* freestanding (100)-oriented tetragonal Hf₀.₅Zr₀.₅O₂ (P42/nmc) thin film with a thickness of 8 cation layers, indices in the a, b, c = 3.6, 3.6, 5.2 Å setting, Hf/Zr alternating plane by plane, after adsorption of 5 H₂O per side per 37 Å² cell: r²SCAN+rVV10 (remark: not checked against measurements; it may have no barrier to the lower form; only metastable) distance between cation planes 1 and 2, counting inward from the surface (average of top and bottom faces) 1.678 Å, distance between cation planes 2 and 3, counting inward from the surface (average of top and bottom faces) 1.853 Å, distance between cation planes 3 and 4, counting inward from the surface (average of top and bottom faces) 1.752 Å, distance between cation planes 4 and 5, counting inward from the surface (average of top and bottom faces) 1.831 Å
* unsupported ultrathin film of alpha-phase Al₂O₃ (corundum, R3̄c) consisting of 6 cation layers parallel to (112̄0), planes indexed in a 4.8 Å × 4.8 Å × 13.0 Å cell, 3 O → 2 N exchanges at a coverage of 1 per 36 Å² cell on each face: r²SCAN+rVV10 (remark: not checked against measurements) distance between cation planes 1 and 2, counting inward from the surface (average of top and bottom faces) 2.351 Å, distance between cation planes 2 and 3, counting inward from the surface (average of top and bottom faces) 2.386 Å, distance between cation planes 3 and 4, counting inward from the surface (average of top and bottom faces) 2.375 Å
* a free-standing (101) film of 4 cation layers cut from anatase (I41/amd) TiO2, 2×1 cell, with 1 × (O replaced by 2 Cl) on each face per 39 Å² cell: r²SCAN+rVV10 (remark: not checked against measurements) distance between cation planes 1 and 2, counting inward from the surface (average of top and bottom faces) 3.535 Å, distance between cation planes 2 and 3, counting inward from the surface (average of top and bottom faces) 3.523 Å
* M-phase (P21/c) ZrO₂ (010) film with 5 layers of metal ions and vacuum on both sides, zero adsorbate coverage: r²SCAN+rVV10 (remark: not checked against measurements) distance between cation planes 1 and 2, counting inward from the surface (average of top and bottom faces) 2.404 Å, distance between cation planes 2 and 3, counting inward from the surface (average of top and bottom faces) 2.641 Å